When monoclinic Y4Se3STe2 (C2) is calculated with LAK (remark: doubtful: it includes the strain energy of another functional's geometry), the ΔE_f is -1.97 eV per atom.